DFT results

[r2SCAN with HSE06 band edges] Al7BN8 (Cm), As on B's site, an ordered alloy (remark: the host's gap may be too narrow): (+2/0) thermodynamic transition level above the valence band edge = 2.67 eV, (+2/0) thermodynamic transition level below the conduction band edge = 2.42 eV, (0/-2) thermodynamic transition level above the valence band edge = 3.97 eV, (0/-2) thermodynamic transition level below the conduction band edge = 1.11 eV
[DD-RSH-CAM] β-Ga2O3 (C2/m), Cr_{Ga}, on the 4i site with 6 O neighbours at a mean 2.00 Å (remark: less sure for a partly filled d or f shell; a charge may not be stable; the host's gap may be too wide; this method missed its lab check): (+1/0) thermodynamic transition level above the valence band edge = 1.45 eV, (+1/0) thermodynamic transition level below the conduction band edge = 4.29 eV
[r2SCAN+rVV10 + SOC] H_ads on free-standing monolayer penta-PdSe2 (remark: such values missed their lab check): (+1/0) thermodynamic transition level above the valence band edge = 0.26 eV, (+1/0) thermodynamic transition level below the conduction band edge = 1.34 eV, vacuum-aligned ε(+1/0) = -5.34 eV, (0/-1) thermodynamic transition level above the valence band edge = 1.04 eV, (0/-1) thermodynamic transition level below the conduction band edge = 0.57 eV, vacuum-aligned ε(0/-1) = -4.57 eV
[r2SCAN] monoclinic HfO2 (P2_1/c), F_{O}–V_{O} complex, on the O site with 4 Hf neighbours at a mean 2.20 Å and the O site with 3 Hf neighbours at a mean 2.08 Å, net spin 1 μB at charge 0 and 0 μB at charge -1 (remark: this method missed its lab check): (0/-1) thermodynamic transition level above the valence band edge = 4.54 eV, (0/-1) thermodynamic transition level below the conduction band edge = 0.05 eV
[r2SCAN with HSE06 band edges] rutile MgF2 (P42/mnm), As on F's site (remark: an unsure finite-size correction; the host's gap may be too narrow): (+3/+2) thermodynamic transition level above the valence band edge = 3.32 eV, (+3/+2) thermodynamic transition level below the conduction band edge = 6.15 eV, (+2/+1) thermodynamic transition level above the valence band edge = 4.66 eV, (+2/+1) thermodynamic transition level below the conduction band edge = 4.81 eV
[DD-r2SCAN] C (Fd-3m), Al_{C}, net spin 2 μB at charge +1 and 1 μB at charge 0: (+1/0) thermodynamic transition level above the valence band edge = 0.17 eV, (+1/0) thermodynamic transition level below the conduction band edge = 5.41 eV
[DD-r2SCAN] 4H-SiC, Rh_{Si}, on the hexagonal site of Si, net spin 1 μB at charge 0 and 2 μB at charge -1: (0/-1) thermodynamic transition level above the valence band edge = 2.28 eV, (0/-1) thermodynamic transition level below the conduction band edge = 1.22 eV
[DD-r2SCAN] hexagonal GaN, Ca_{Ga}, net spin 1 μB at charge 0 and 0 μB at charge -1: (0/-1) thermodynamic transition level above the valence band edge = 0.77 eV, (0/-1) thermodynamic transition level below the conduction band edge = 2.92 eV; vs experiment: GaN (P63mc): defect level above the valence band 169 meV (for Ca, acceptor), defect level above the valence band 169 meV (for Ca, acceptor, ion-implanted, approximate)
[r2SCAN with HSE06 band edges + a hydrogenic model with r2SCAN's band mass] cuprite (Cu2O), Sr_{Cu} (remark: spin-orbit coupling matters here, and is left out; this method missed its lab check): (+1/0) thermodynamic transition level above the valence band edge = 1.88 eV, (+1/0) thermodynamic transition level below the conduction band edge = 0.15 eV
[HSE06] rhombohedral BaTiO3, Ga_{Ba} (remark: the host's gap is unsure; this method missed its lab check): (+1/-1) thermodynamic transition level above the valence band edge = 3.05 eV, (+1/-1) thermodynamic transition level below the conduction band edge = 1.24 eV
[r2SCAN] corundum (Al2O3), C_{i}, net spin 0 μB at charge +4 and 1 μB at charge +3, in a metastable form at charge +3 (remark: the same atoms are lower as another defect; an unsure charge correction; this method missed its lab check): (+4/+3) thermodynamic transition level above the valence band edge = 0.98 eV, (+4/+3) thermodynamic transition level below the conduction band edge = 6.17 eV
[dielectric-dependent range-separated hybrid r2SCAN] intralayer interstitial Mo_i in free-standing Janus 2H MoSSe monolayer (remark: the same atoms are lower as another defect; such values missed their lab check): (+2/+1) thermodynamic transition level above the valence band edge = -0.46 eV, (+2/+1) thermodynamic transition level below the conduction band edge = 3.05 eV, vacuum-aligned ε(+2/+1) = -6.79 eV, (+1/0) thermodynamic transition level above the valence band edge = 0.60 eV, (+1/0) thermodynamic transition level below the conduction band edge = 1.99 eV, vacuum-aligned ε(+1/0) = -5.73 eV